Calculated properties

a free-standing (001) film of 3 cation layers cut from polar orthorhombic (Pca21) HfO2 (polar axis c, with 1 × (OH⁻ added on the positive face and H⁺ added on the negative face) per 26 Å² cell) was studied in r2SCAN+rVV10 (remark: not checked against measurements), where its average Bader charge per cation in cation layer 1 from the P+ surface equals 2.62 e, its average Bader charge per cation in cation layer 2 from the P+ surface equals 2.66 e and its average Bader charge per cation in cation layer 3 from the P+ surface equals 2.62 e. Within r2SCAN+rVV10, a slab model of the tetragonal Hf0.5Zr0.5O2 (101) surface (P42/nmc, free-standing, 5 cation layers) (indexed on a 3.6 × 3.6 × 5.2 Å cell, Hf and Zr in alternate planes, with 4 HF taken up on each face per 45 Å² cell) (remark: not checked against measurements; it may have no barrier to the lower form; sensitive to the arrangement of H; only metastable) is found to have a layer-averaged cation Bader charge (cation layer 1, numbered from the side with the higher vacuum level) of 2.70 e, a layer-averaged cation Bader charge (cation layer 2, numbered from the side with the higher vacuum level) of 2.68 e, a layer-averaged cation Bader charge (cation layer 3, numbered from the side with the higher vacuum level) of 2.68 e, a layer-averaged cation Bader charge (cation layer 4, numbered from the side with the higher vacuum level) of 2.68 e and a layer-averaged cation Bader charge (cation layer 5, numbered from the side with the higher vacuum level) of 2.70 e. a vacuum-separated ZrO2 (111) slab containing 5 cation planes and constructed from the nonpolar orthorhombic structure (space group Pbcn) (indexed on a 5.0 × 5.6 × 5.2 Å cell, with 2 H2O taken up on each face per 48 Å² cell) was studied in r2SCAN+rVV10 (remark: not checked against measurements; the Pbcn crystal isn't quite a minimum; it may have no barrier to the lower form; only metastable), where its mean cation Bader charge QB in cation layer 1 from the surface, averaged over the upper and lower faces equals 2.67 e, its mean cation Bader charge QB in cation layer 2 from the surface, averaged over the upper and lower faces equals 2.69 e and its mean cation Bader charge QB in cation layer 3 from the surface, averaged over the upper and lower faces equals 2.69 e.